Calculated properties

isolated neutral Cu–Ru diatomic system, spin-polarized (unrestricted), lowest state found
functional: scalar-relativistic MP2
remark: less sure, as one determinant describes the pair poorly; unlike r2SCAN's
twice the total spin projection (2S_z) at 1 Å: 3

In-Ga-Zn oxide (amorphous, 3:1:2 metal atomic ratio), O atom (bonded to 1 In, 1 Ga and 2 Zn; 2.99 Å from the defect) at interstitial H (charge +1; as a hydroxyl; nearest metals Zn at 2.3 Å, Ga at 2.4 Å, Zn at 2.7 Å, In at 2.8 Å and Ga at 2.9 Å)
functional: HSE06 on r2SCAN geometries
remark: such values missed their lab check; a learned potential made the glass
nuclear quadrupole coupling constant C_Q of ¹⁷O: -2.22 MHz

the gas-phase dissociative electron attachment e⁻ + IrMeF3 → IrMeF2 + F⁻
functional: PBE0-D3(BJ)//ωB97X-D3(BJ)
remark: not checked against measurements; a ground state's spin is unsure
thermochemical onset at 0 K: -0.45 eV

reaction Ir(hfac)(CO)2* → Ir(CF3C(O)CC(CF3)O)(CO)2* + H* on Ir(211), hfac: hexafluoroacetylacetonate
functional: rev-vdW-DF2
C-H separation at the saddle point for the dissociating bond: 1.55 Å
transition-state imaginary-mode wavenumber with immobile slab atoms, sign dropped: 929 cm^-1
net atomic Bader charges summed over the adsorbate in the transition state: -0.63 e
ZPVE correction to the forward barrier height: -0.15 eV

near-interfacial V_N (S added) in Si3N4/Si(001), 0.1 Å on the silicon side of interface no. 1
functional: TASK
remark: one site in one model; one charge is only metastable; the same calculation in HSE06 missed its lab check
E(0/-1) − E_V, with E_V of Si: 1.12 eV

bare Si(100) p(2×2) surface with tilted dimers, surface Si atom (bonded to 3 Si, and to C of the adsorbate; 0.3 Å below the adsorbate-free surface's top heavy atom; one of 4 alike) beside intact adsorbed thiophene, 0.85 nm⁻² coverage
functional: HSE06 ΔSCF on r2SCAN+rVV10 geometries
remark: its lab check passed, but had no case like this
Si 2p3/2 BE (vs. E_vac of the adsorbate-free surface, one-point calibration to experiment): 104.31 eV
XPS chemical shift of Si 2p3/2 from the substrate component: 0.02 eV

bare (110) face of tungsten, reaction SiPh(OMe)3 → C9H13O3Si* + H* (by C-H scission; SiPh(OMe)3 = trimethoxy(phenyl)silane), 1.13 nm² slab cell, gas phase at 10 Pa
functional: transition-state theory on optB88-vdW//r2SCAN+rVV10
remark: r2SCAN+rVV10 missed its lab check on sticking probabilities; assumes that the H is carried off; crowded by its periodic images; with estimated vibrations
log10(r_net / s⁻¹) per site at 150 °C, competing reactions neglected: 3.6
log10(r_net / s⁻¹) per site at 250 °C, competing reactions neglected: 4.2
log10(r_net / s⁻¹) per site at 350 °C, competing reactions neglected: 4.2
log10(r_net / s⁻¹) per site at 450 °C, competing reactions neglected: 4.1

a single Mo adatom on Ru(0001) with Co in a quarter of its top layer
functional: r2SCAN+rVV10
remark: this method missed its lab check on metal adatoms; the added element's arrangement is assumed
E_b of the adatom relative to the free atom (negative = bound): -5.080 eV

a Si dangling bond (backed by three C) near the interface of SiO2 on the polar faces of 4H-SiC, 0.8 Å into the 4H-SiC from interface 1, the Si face, (0001), of 4H-SiC against SiO2, total charge 0, reaction: Si-H + NH3 → Si-NH2 + H2
functional: r2SCAN+rVV10
remark: one path at one site in one model; the bonds that change differ from those named; not checked against measurements
reaction energy, ΔE: 0.10 eV

AbbA BcA-stacked parallel HfS2-on-GaS heterobilayer, stacking written from the bottom layer up, anion sites capitalized, lattice mismatch fully accommodated by strain
functional: optB86b-vdW
remark: not checked against measurements
VBM energy with the top-side vacuum level set to zero: -6.307 eV
conduction band edge E_c relative to the vacuum level on the upper side: -5.332 eV

bare TiN(100), reaction RuCp2 → C10H9Ru* + H* (by C-H scission, with the H going to the surface's N; RuCp2 = bis(cyclopentadienyl)ruthenium) at a full inhibitor layer of bis(dimethylamino)dimethylsilane (bound by SiMe2(NMe2)2 → SiC4H12N* + C2H6N*; 1.1 per nm²), less one molecule per cell,, 1.78 nm² cell
functional: r2SCAN+rVV10
interatomic distance between the reacting hydrogen and nitrogen atoms at the transition state: 1.28 Å
interatomic distance between the reacting carbon and hydrogen atoms at the transition state: 1.49 Å
interatomic distance between the reacting carbon and titanium atoms at the transition state: 2.32 Å

the reaction TiCl4* + AlI2* → AlClI2* + TiCl3* on Al-terminated γ-TiAl(110)
functional: harmonic transition-state theory on r2SCAN+rVV10//rev-vdW-DF2
remark: the same calculation in rev-vdW-DF2 missed its lab check on barriers; the energy of spin polarization is rev-vdW-DF2's; the slab's lower magnetic state isn't used; further bonds break past the saddle
common logarithm of the rate constant of the back reaction in s⁻¹ per site, at 300 °C and unit coverages: 11.7

aqueous conversion of [YF2(OH)(H2O)5] (square antiprismatic, singlet) to [YF2(OH)(H2O)4] (capped trigonal prismatic, singlet), balanced with H2O(l)
functional: ωB97M-V/SMD//B3LYP-D4 with 12 explicit outer waters and a learned potential's vibrations
remark: not checked against measurements; unsure by about 10 kJ/mol
standard Gibbs energy change at 25 °C: 4.0 kJ mol⁻¹

AlN(10-10) surface with one NH2 bonded to each topmost Al atom and one H to each topmost N atom, reaction N-AlMe(OiPr)* + NH2 → N-Al(OiPr)(CH2)* + NH3 (hydrogen abstraction by a radical; following N-H* + AlMe2(OiPr) → N-AlMe(OiPr)* + CH4; the grafted Al is bonded to one N and one NH2 of the surface), in-plane supercell area of 0.93 nm²
functional: rev-vdW-DF2//r2SCAN+rVV10
remark: not checked against measurements
final-state energy with the by-product desorbed, referenced to the isolated reactants: -0.51 eV
net energy change for adsorption plus surface reaction, starting from separated reactants and excluding product desorption: -0.74 eV
E_des of the gas-phase product: 0.23 eV

free-standing rock-salt (Fm-3m) GaN(110) slab with 12 cation layers, no adsorbates
functional: r2SCAN+rVV10
remark: this method missed its lab check; it may have no barrier to the lower form; only metastable
cation interlayer relaxation Δd_1,2 vs. bulk (counted from the surface inward, top and bottom averaged): -2.8 %
cation interlayer relaxation Δd_2,3 vs. bulk (counted from the surface inward, top and bottom averaged): 23.1 %
cation interlayer relaxation Δd_3,4 vs. bulk (counted from the surface inward, top and bottom averaged): -10.1 %
cation interlayer relaxation Δd_4,5 vs. bulk (counted from the surface inward, top and bottom averaged): 5.7 %
cation interlayer relaxation Δd_5,6 vs. bulk (counted from the surface inward, top and bottom averaged): -3.6 %
cation interlayer relaxation Δd_6,7 vs. bulk (counted from the surface inward, top and bottom averaged): 2.7 %

surface decomposition of CH3CH2CH2* to CH3CHCH2* + H* on the Si termination of TiSi2(111) in the C54 phase
functional: rev-vdW-DF2
remark: this method missed its lab check
activation energy (E_a) relative to the adsorbed reactant state: 1.31 eV

wurtzite Al0.67Sc0.33N with 4.17% Mg and 4.17% Si on the cation sublattice, zero stress, single Al28Sc16Si2Mg2N48 SQS, monodomain state
functional: PBEsol
remark: not checked against measurements
elastic modulus C11: 289 GPa
elastic modulus C12: 144 GPa
elastic modulus C13: 131 GPa
elastic modulus C33: 181 GPa
elastic modulus C44: 94 GPa

gas-phase reaction Sn(OEt)4 + H2O → Sn(OH)(OEt)3 + EtOH
functional: ωB97M(2)//PBE0-D3(BJ)
remark: not checked against measurements; the saddle lies below the separated products; the reactants first form a complex; the barrier from the reactants' complex may be much higher
H_TS − ΣH(separated reactants) at 298 K, one step: -10.3 kJ mol⁻¹

C (carbon) (Fd-3m, no. 227), Zn interstitial defect, 1E20 defects/cc, defect charge +2, free-carrier scattering off
functional: PBEsol (partly with r2SCAN force constants) + T-matrix and Boltzmann transport
remark: the same calculation in r2SCAN missed its lab check on dopants that give free carriers; from a small supercell, whose images affect the defect strongly
average rate of phonon scattering by defects at 4 THz from bond-stiffness changes alone: 36 ns⁻¹
average rate of phonon scattering by defects at 6 THz from bond-stiffness changes alone: 680 ns⁻¹
average rate of phonon scattering by defects at 8 THz from bond-stiffness changes alone: 840 ns⁻¹
average rate of phonon scattering by defects at 12 THz from bond-stiffness changes alone: 210 ns⁻¹
average rate of phonon scattering by defects at 16 THz from bond-stiffness changes alone: 230 ns⁻¹
average rate of phonon scattering by defects at 24 THz from bond-stiffness changes alone: 240 ns⁻¹

ordered Hf0.5Zr0.5O2 (Pc, no. 7), F replacing O, polar orthorhombic phase, Hf and Zr in alternate (001) planes, charge 0, spin 1/2, on the O site with 1 Hf and 2 Zr at a mean 2.11 Å, about C1 symmetry, nucleus: Zr with 7 O at 2.07 to 2.22 Å, 3.33 Å from the atom with the most spin
functional: PBEsol on HSE06 geometries
remark: hardly checked against measurements for such a metal; the orbital term is left out, and may be large; the isotropic part lacks core polarization
⁹¹Zr anisotropic hyperfine coupling constant b (A∥ = a + 2b): -4.60 MHz

low-density a-InGaZnO4 (ρ = 4.75 g/cm³), In atom (bonded to 5 O; 3.13 Å from the defect) at interstitial H (charge -1; as a hydroxyl; nearest metals Ga at 2.3 Å, In at 2.6 Å, Zn at 3.0 Å, Ga at 3.1 Å and In at 3.1 Å)
functional: HSE06 on r2SCAN geometries
remark: such values missed their lab check, which had only other elements; a learned potential made the glass; metals trap two of the electrons, and in HSE06 such forms are almost never as stable as charge +1
QCC C_Q for In-115: 221 MHz

InP (indium phosphide), Ga replacing P, spin-polarized, total moment 2 μB at charge state +2 and 3 μB at charge state +1
functional: HISS
remark: one charge is never the lowest (negative U); the same atoms are lower as another defect; the spin is unsure
configuration coordinate displacement ΔQ for the +2/+1 transition: 5.97 amu^½ Å
peak atomic displacement for the +2/+1 charge-state pair: 0.49 Å

the aqueous reaction H2O2 + SiH(SiH3)2(SiH2OH) → H2O + SiH(SiH3)2(OSiH2OH), undissociated molecules at 1 mol/L in pure water, no explicit solvent
functional: r2SCAN-D4/SMD//B3LYP-D4
remark: checked against only a few measurements
ΔG at 25 °C: -498.5 kJ mol⁻¹

an isolated pair of neutral Cl and Ta atoms, lowest electronic state found, relative to the separate atoms
functional: scalar-relativistic r2SCAN
remark: not checked against measurements; lacks spin-orbit coupling, which matters here
interatomic potential energy U(r) at r = 1.6 Å: 5.071 eV
interatomic potential energy U(r) at r = 1.8 Å: -1.370 eV
interatomic potential energy U(r) at r = 2 Å: -3.833 eV

SiO2/Si(001), Si atom (bonded to 1 F at 1.57 Å and 3 O at 1.60 Å; bonded to the added F; 3.7 Å into the amorphous SiO2 from the interface) at an O dangling bond (backed by one Si) with F in place of the O (charge 0; 3.9 Å into the amorphous SiO2 from the interface) in a stack
functional: HSE06
remark: one small model of the interface
ground-state IAO charge of Si: 1.92 e

Ru + OH dissociation channel of the isolated Ru(OH) molecule
functional: r2SCAN-D4//ωB97X-D3(BJ)
remark: not checked against measurements; an atom's spin-orbit lowering may be too small
bond strength (BDE, 0 K): 3.35 eV

otherwise H-covered 4H-SiC(0001) with bilayer steps, reaction SiF4(g) → SiF3* + F* (dissociative adsorption; SiF3 goes to the C atom and F to the Si atom) at an atom of a step's edge and a top atom bonded to it (bare C and bare Si), 2.62 nm² cell
functional: rev-vdW-DF2//r2SCAN+rVV10
remark: r2SCAN+rVV10 missed its lab check on barriers
E_a (relative to the adsorbed state): 0.12 eV
energy of the transition state above the separated reactants: -0.16 eV
reverse activation barrier E_a(rev): 2.25 eV
overall activation energy, largest rise from any state to a later one: 0.12 eV

an isolated pair of neutral Li and Sr atoms, lowest electronic state found, head-on collision, by centre-of-mass energy
functional: scalar-relativistic Hartree-Fock
remark: not checked against measurements
classical turning point at 1 eV: 2.533 Å
classical turning point at 3 eV: 1.948 Å
classical turning point at 10 eV: 1.414 Å
classical turning point at 30 eV: 1.071 Å
classical turning point at 100 eV: 0.734 Å
classical turning point at 300 eV: 0.501 Å

SiH2F adsorbed on CsCl-type RuSi(110) with Ru/Si termination
functional: optB88-vdW//rev-vdW-DF2
remark: the same calculation in rev-vdW-DF2 missed its lab check
formation energy taking HF(g), SiH4(g) and H2(g) as reference states: -2.45 eV

gas-phase dissociation AlMe3(PH3)⁺ → AlMe2(PH3)⁺ + CH3
functional: ωB97M-V//ωB97X-D3(BJ)
remark: not checked against measurements
fragmentation energy at 0 K: 0.57 eV

ligand redistribution TiCl4(g) + AlH3(g) → TiHCl3(g) + AlH2Cl(g)
functional: CCSD(T)//ωB97X-D3(BJ)
remark: not checked against measurements
298 K reaction enthalpy: 8.9 kJ mol⁻¹

alpha-RhBi2, DFT-r2SCAN optimised structure, b_0 < a_0 < c_0
functional: r2SCAN + Boltzmann transport with a constant mean free path
remark: this method missed its lab check; the bands' parts of the mean Hall coefficient nearly cancel, so unequal scattering could change even its sign; so anisotropic that a polycrystal's value can lie far from the mean
orientationally averaged weak-field ordinary Hall coefficient at 295 K: -12.3 ×10⁻¹⁰ m³/C